Computed values

InNiRh₂B (space group P4/mmm, #123) was studied in LAK, where its theoretical E_gap equals 0.00 eV.
Within r2SCAN, the (001) surface of V4SbSe8 (space group F-43m) (10.2 Å film) is found to have an average nearest-neighbor distance of 2.485 angstrom, a separation of the film's two opposite outermost atomic planes of 8.542 angstrom and a minimum interatomic distance of 2.343 angstrom.
S_N in HfLaNO₂ (space group I2₁2₁2₁, #24) (on 1 of 6 sublattice sites) was studied in r2SCAN, where its lattice parameter along the a axis equals 5.918 angstrom, its b lattice parameter equals 6.018 angstrom, its cell parameter along the c axis equals 8.088 angstrom, its average bond length at the dopant site (2 nearest neighbors) equals 2.464 angstrom and its relative variation of the volume per atom equals 3.446 %.
Mn_Ni (next to 6 Te) in Ni₂SbTe₃ (space group P3̄m1, #164) (on 1 of 12 sublattice sites) was studied in r2SCAN, where its energy of substitution equals -0.33 eV.
The (010) surface of BeZn2S3 (space group Imm2) (16.5 Å film) was studied in r2SCAN, where its electron affinity (EA) equals 2.92 eV.
As measured, TiPbO3 (P4mm) has an ionisation energy of 6.9 eV (valence band maximum relative to vacuum). the (010) TiPbO₃ surface (space group C2/m, #12) (film thickness 7.6 Å) was studied in HSE06, where its valence band maximum below the vacuum level equals 5.81 eV.
Within r2SCAN, Na substituting for Ca (site 3 of 3) in breyite (CaSiO3) (space group P-1) (1 in 6) is found to have a theoretical largest eigenvalue gap in the neighborhood of the Fermi level of 5.053 eV and a theoretical E_gap (HOMO-LUMO) of 0.313 eV.
Pt substituting for Li in Cs2LiPO4 (space group Cmc21) (1 in 4) was studied in r2SCAN+D3(BJ)-ATM, where its total spin magnetic moment of the cell equals 1 Bohr magnetons and its maximum site-projected spin moment equals 0.561 Bohr magnetons.
the (100) GaNiPdMn surface (space group I4̄m2, #119) (film thickness 7.6 Å) was studied in HSE06 (remark: doubtful: it includes the strain energy of another functional's geometry), where its surface energy per unit area equals 1.50 J/m2.
Within r2SCAN, Nb_Mo in Ni₅Mo (space group F4̄3m, #216) (on 1 of 4 sublattice sites) is found to have an energy of substitution of -1.50 eV.
A neutral In vacancy in La7In (space group Fm-3m) (32-atom cell) was studied in HSE06, where its mean density of states in a window of roughly ±0.4 eV centred on EF equals 1.085 states/eV per atom.
Within HSE06, Ba2UNiO6 (space group Fm-3m) is found to have a net magnetic moment μ of 0.20 μB per atom.
A sheet of Tl2O2ClBr (space group Pmm2) (1 layer) was studied in HSE06+D3, where its cleaving energy equals 0.16 J/m2.
Within vdW-DF2, Ga₃PdSc₄ (space group Pmm2, #25) is found to have a mean density of states in a window of roughly ±0.4 eV centred on EF of 0.842 states/eV per atom.
Ge substituting for Al in MoCuAl4 (space group I4/mmm) (1 in 16) was studied in r2SCAN, where its energy of substitution equals 0.43 eV.
HfFe4Ge2 (space group P42/mnm) was studied in PBEsol, where its mean density of states in a window of roughly ±0.4 eV centred on EF equals 0.918 states/eV per atom, its spin polarization ratio near the Fermi energy equals 1.09 % and its maximum site-projected spin moment equals 1.000 Bohr magnetons.